Calculated properties

With PBEsol ΔSCF on r2SCAN+rVV10 geometries, we obtain for a Ru atom (in C8H10ORu; bonded to 7 C, and to 3 Ru of the surface) of reacted RuCpEt(CO)2 (split into C8H10ORu (on Ru) and CO (on Ru)) on adsorbate-free Ru (0001) facet (coverage = 0.99/nm2) (remark: not checked against measurements; other products may be lower; less sure for a transition metal in a compound) a core-level Ru 3d5/2 binding-energy shift (relative to Ru bonded to 8 C in gaseous RuCpEt(CO)2, after adding the adsorbate-free surface's work function) of -1.63 eV.
With LAK on r2SCAN geometries, we obtain for an In atom (bonded to 4 O and 1 H; to 5 O without the defect; 1.96 Å from the defect) at an O vacancy holding one H (charge +1; as H on metal; the missing O was bonded to 3 In and 1 Zn; nearest metals In at 2.0 Å, In at 2.2 Å, Zn at 2.2 Å, In at 2.7 Å and In at 3.5 Å) in a-InGaZnO (In:Ga:Zn = 5:1:3) (remark: such values missed their lab check, which had only other elements; a learned potential made the glass; the sign means little, as η is near 1) a ¹¹⁵In quadrupole coupling C_Q (eQV_zz/h) of -197 MHz.
With GGA-PBEsol, we obtain for vacant O site in a stack of non-crystalline Al2O3 between TaN(001) contacts with 4.8×10¹⁴ more O atoms per cm² (2.0 Å from the outermost electrode layer at interface 1, site with 2 Al + 1 Ta nearest neighbours, areal density 8.0×10¹³ cm⁻²) (remark: one site in one model; includes another atom's leaving its site; includes a wider rearrangement of the stack; not checked against measurements) an E^f at EF of the metal electrode, vs. O2 molecules of 5.08 eV, a scavenging energy for moving this site's O to an interstitial site inside the electrode (negative = favourable) of 4.84 eV and a ΔE for O transfer from this site to the nearest interface (negative = exothermic) of 2.39 eV.
With harmonic transition-state theory on RPBE//rev-vdW-DF2, we obtain for the bond scission of adsorbed MoOBr3 that gives MoBr3* and O* on molybdenum (321) (remark: further bonds break past the saddle) a log₁₀ of the forward rate constant kf (s⁻¹) at 200 °C of 8.5, a log₁₀ of the forward rate constant kf (s⁻¹) at 300 °C of 9.4 and a log₁₀ of the forward rate constant kf (s⁻¹) at 400 °C of 10.1.
Calculations on t-phase ZrO2 (space group P42/nmc) with 6.25 cation% Si (in-plane cell vectors of the polar phase's (111) plane scaled by +1% biaxial strain, own orientation of lowest energy, one special quasi-random Zr30Si2O64 cell) with HSE06 on r2SCAN+rVV10 geometries (remark: not checked against measurements; the tetragonal cell is distorted, and is tetragonal only on average) yield a calculated bandgap energy (counting any defect levels) of 5.75 eV.
Calculations on CH3CH2CHC(a) → CH3CHCHC(a) + H(a) on NiAl(110)-Al/Ni with rev-vdW-DF2 (remark: not checked against measurements) yield a ΔrE for separately adsorbed species of 0.37 eV.
With r2SCAN+rVV10, we obtain for atomic O/Ta(110), clean surface (adsorbate loading of 0.81 per nm²) (remark: this method missed its lab check) a ΔE_ads (negative means binding) of -8.25 eV and an adsorption energy relative to ½ O2 of -5.42 eV.
Calculations on Ir adatom on a free-standing 1T-HfSe2 monolayer with a nearest-neighbour Se divacancy across the layer, one vacancy in the top and one in the bottom face (adatom binding site, substrate supercell of 46 atoms) with r2SCAN+rVV10 (remark: the spin state depends on the k-mesh) yield a highest occupied level relative to vacuum on the atom side of -4.90 eV and an E_LUMO − E_vac (atom side) of -4.74 eV.
With LC-ωPBE-D3(BJ)/SMD//B3LYP-D4, we obtain for the cleavage of the Ga–N bond by HBr in water for the Ga(OH)2(H2O)-NHGa(OH)2(H2O) cluster model of GaN (explicit solvation by 3 extra waters, 1 molar etchant in preassociated form, bond from metal to entering group formed first) (remark: this method missed its lab check; the change with temperature is unreliable; the metal has fewer neighbors than in many solids, so may react far more easily than its film; the metal may hold too few waters; ωB97M-V's barriers on metals are below measured ones; forms with a further bridge, which can be much lower, were left out) a lg(k/s⁻¹) per bond from Eyring theory at 80 °C and c(preassociated etchant) = 1 mol/L of 3.1.
With HSE, we obtain for the F_O defect in a-In-Ga-Zn-O with a cation ratio of In:Ga:Zn = 2:1:2 (original site bonds O–Ga 1.80 Å, O–Zn 1.96 Å, O–In 2.10 Å, EF = E_CBM, chemical potentials from ½F2 and ½O2) (remark: a learned potential made the glass; not checked against measurements; one site in one model; in a larger cell the conduction band may take its electrons) a defect formation energy, q = -1 of 1.07 eV.
Calculations on Si(111), with one H on each top Si atom, after replacing 7.8 H per nm² by Br (1.15 nm² cell) with HSE06//r2SCAN+rVV10 (remark: r2SCAN+rVV10 missed its lab check on level shifts) yield a vacuum level offset between the modified and unmodified surfaces (modified minus unmodified), referenced to the bulk-like region of the slab of 0.85 eV.
Calculations on oxygen-vacancy–nitrogen complex near the interface of an amorphous HfO2 film on amorphous In2O3 (a-HfO2 side of interface 1, d = 5.4 Å) with HSE (remark: one site in one model; the defect moves or rebonds away from this site) yield a net spin polarization N↑ − N↓ in charge state +4 of 1 Bohr magnetons, a distance from the N atom to its nearest bonded neighbor, O, in the +4 charge state of 1.297 angstrom, a net atomic charge on the N atom from IAO population analysis, charge state +4 of 0.14 e and a largest atomic Hirshfeld spin population, on N, charge state +4 of 0.56 Bohr magnetons.
Calculations on gaseous CH3CH2N(CH2)CH2CH3 with ωB97M-V//ωB97X-D3(BJ) (remark: not checked against measurements) yield an IE_ad of 5.26 eV.
Calculations on the reaction O(surface) + Cl2(g) → 2 Cl(surface) + 1/2 O2(g) on initially bare amorphous HfO2 slab with 2.5 O/nm² removed and 2 Cl added in place of each (simulation cell with a 1.20 nm² cross-section parallel to the surface) with HSE06//r2SCAN+rVV10 (remark: not checked against measurements; a rebuilt layer, which a real surface needn't reach; one patch of a glass that a learned potential made) yield a mean differential reaction energy over the range from zero to this coverage of -1.16 eV.
With scalar-relativistic MP2, we obtain for the isolated neutral Li–Hf diatomic system (unrestricted formalism, lowest electronic state obtained) (remark: unlike r2SCAN's) an excess of α over β electrons at an interatomic distance of 0.45 Å of 1 and an excess of α over β electrons at an interatomic distance of 1.8 Å of 1.
Calculations on Ir(CO)* on Ir(211) with r2SCAN+rVV10//rev-vdW-DF2 (remark: the same calculation in rev-vdW-DF2 missed its lab check) yield a reaction energy to form it from solid iridium and gaseous CH4, H2O and H2 of 0.94 eV.
With PBE0-D3(BJ), we obtain for gaseous HfBr(OMe)3 a central-atom-to-ligand Hf-Br distance of 2.526 angstrom, a central-atom-to-ligand Hf-O distance of 1.896 angstrom, an intrinsic atomic orbital (IAO) charge of the central Hf atom of 1.47 e and a net Bader charge on the Hf center of 2.60 e.
Calculations on the gas-phase dissociative ionization e⁻ + SiMe3(CF3) → SiMe3 + CF3⁺ + 2 e⁻ with r2SCAN-D4//ωB97X-D3(BJ) (remark: not checked against measurements) yield a thermodynamic threshold (T = 0 K) of 12.82 eV.
With r²SCAN, we obtain for P on Si's site next to interstitial H in Si2N2O [Cmc21] (charge -2, C1 symmetry, local vibrational mode: the 2nd highest of 2, a bend or wag of H across its bond to N) (remark: may depend on the cell's size and k-points) a harmonic ¹⁴N → ¹⁵N isotope shift for an N atom 1.07 Å from the defect H atom of -6.0 cm-1.
With transition-state theory on r2SCAN+rVV10, we obtain for the reaction AsH3(g) → AsH2* + H* (dissociative adsorption; AsH2 goes to the In atom and H to the P atom) at the two atoms of one dimer (bare In and bare P) on clean InP(001)-2×4 with mixed dimers (2.77 nm² cell) (remark: this method missed its lab check on barriers) a log rate (base 10, s⁻¹ per free site) with the gas at 1 Torr as the initial state, at 400 °C of 0.3, a log rate (base 10, s⁻¹ per free site) with the gas at 1 Torr as the initial state, at 550 °C of 0.8, a log rate (base 10, s⁻¹ per free site) with the gas at 1 Torr as the initial state, at 700 °C of 1.2, a lg(k/s⁻¹), adsorbed state → TS, at 400 °C of 6.5, a lg(k/s⁻¹), adsorbed state → TS, at 550 °C of 7.5 and a lg(k/s⁻¹), adsorbed state → TS, at 700 °C of 8.2.
Calculations on HfO2 + 6.25 at.% Al (cation basis), orthorhombic Pbca, antipolar, with 1.56% of O sites empty to balance the dopant charge (in-plane cell vectors of the polar phase's (001) plane scaled by -3% biaxial strain, own orientation of lowest energy, one special quasi-random Hf30Al2O63 cell) with LDA (remark: not checked against measurements) yield an energy above the polar Pca2_1 film of -71.2 meV per formula unit.
With ωB97M-V/C-PCM//B3LYP-D4, we obtain for the combined attack of H3PO4 and H3O⁺ on Si(OH)3-OH with Si–O bond breaking in aqueous medium (3 more waters included explicitly, 1 mol dm⁻³ etchant with its components already associated, proceeds associatively) (remark: this method missed its lab check; in ωB97M-V/SMD it lies below a neighboring minimum, so is no barrier from that side) a G_rel of the 1st TS (forming Si–O bond, 25 °C, zero at separated reactants) of 31.1 kJ mol⁻¹.
With LC-ωPBE-D3(BJ)/SMD//B3LYP-D4, we obtain for Si-O bond breaking by OH⁻(aq) in SiO2 modeled as a Si(OSiH3)2F-OSiH3 cluster (associative pathway, 3 additional explicit waters, etchant concentration 1 mol/L) (remark: this method missed its lab check) an activation free energy at 25 °C (largest rise from the reactants or any earlier minimum) of 50.6 kJ mol⁻¹ and a decadic logarithm of the Eyring–Polanyi rate per bond in s⁻¹ at 25 °C with etchant at 1 mol dm⁻³ of 3.9.
Calculations on silicon substituted for aluminum at the coincidence interface of RhAl(110) and oxygen-terminated alpha-quartz SiO2(0001) (solute on an Al site, 1.0 Å from the interface, 1.25 nm²/solute, 10:6 matched surface cells, rotated 0°, SiO2 strained by 0.9%/-1.1%) with r²SCAN (remark: not checked against measurements; an idealized interface, with no sites tried inside the SiO2; the partner has distorted) yield a ΔE_seg from a substitutional site in bulk RhAl (negative = attractive) of -0.82 eV.
Calculations on the gas-phase dissociative ionization e⁻ + TaF5(thf) → TaF4(thf)⁺ + F + 2 e⁻ (thf: tetrahydrofuran) with ωB97M-V//ωB97X-D3(BJ) (remark: not checked against measurements) yield a thermodynamic threshold (T = 0 K) of 12.36 eV.
With DD-r2SCAN, we obtain for Mn on Hf's site in HfSiO4 [I41/amd] (in its lowest form at each charge) (remark: the supercell may bias an open shell's anisotropy; not checked against measurements) a formation energy sensitivity to equibiaxial tensile strain in the (001) plane for the defect with charge 0, ∂E_form/∂ε of 254 meV/%, a strain derivative of the defect formation energy for uniaxial stress along [100] (tensile strain positive), charge state 0, minimum over defect orientations of 114 meV/% and a strain derivative of the defect formation energy for uniaxial stress along [100] (tensile strain positive), charge state 0, maximum over defect orientations of 126 meV/%.
With HSE06 on r2SCAN geometries, we obtain for a Ga atom (bonded to 4 O at 1.81 to 1.90 Å) in a-InGaZnO (In:Ga:Zn = 1:1:2) (quenched structure 6, no defects) (remark: such values missed their lab check; a learned potential made the glass) a ⁷¹Ga QCC (C_Q) of -13.4 MHz.
With r²SCAN, we obtain for wurtzite GaN with Zn on 12.5% of the cation sites and Zr on 12.5% of the cation sites (stress-free, one quasi-random Ga36Zn6Zr6N48 cell, single domain) (remark: the same calculation in r2SCAN+rVV10 missed its lab check) a piezoelectric modulus d33 of 8.1 pm/V, a piezoelectric modulus d31 of -3.3 pm/V, a piezoelectric modulus d15 of -3.2 pm/V and an effective piezoelectric coefficient d33,f of a clamped film along c of 5.51 pm/V.
Calculations on orthorhombic Pca2_1 Hf0.5Zr0.5O2 doped with Ge on 3.12% of the cation sites, with uncompensated vacancies on 1.56% of the O sites (cell and ions relaxed to zero stress, single Zr16Hf15GeO63 SQS cell) with r²SCAN (remark: not checked against measurements) yield a lattice constant a of 5.275 angstrom, a b-axis length of 5.045 angstrom and a c-axis lattice parameter of 5.091 angstrom.
With r2SCAN+rVV10, we obtain for wurtzite ZnO with Li on 8.33% of the cation sites and In on 8.33% of the cation sites (stress-free, one quasi-random Zn40Li4In4O48 cell, lowest unconstrained path found for polarization reversal in 48 formula units) a transition-state volume per cation of 24.19 Å3, a transition-state c/a ratio of 1.584 and a calculated bandgap energy (at the transition state) of 0.98 eV.
With r2SCAN+rVV10//rev-vdW-DF2, we obtain for an atomic nitrogen overlayer on the silicon-terminated (021) face of C49-TiSi2 (unit cell with a < c < b) (1.36 nm² of surface per periodic cell) (remark: not checked against measurements) an average formation energy per adsorbate at a coverage of 0.7 nm⁻², relative to gas-phase N2 of -1.44 eV, an average formation energy per adsorbate at a coverage of 2.2 nm⁻², relative to gas-phase N2 of -1.43 eV, an average formation energy per adsorbate at a coverage of 3.7 nm⁻², relative to gas-phase N2 of -1.42 eV and an average formation energy per adsorbate at a coverage of 5.9 nm⁻², relative to gas-phase N2 of -1.26 eV.
With r²SCAN, we obtain for amorphous InGaZnO4 (cooled at 270 K/ps) (remark: a learned potential made the glass) a fraction of oxygen atoms in 2-fold coordination of 0 %, a fraction of oxygen atoms in 3-fold coordination of 51 %, a fraction of oxygen atoms in 4-fold coordination of 48 % and a fraction of oxygen atoms in 5-fold coordination of 1 %.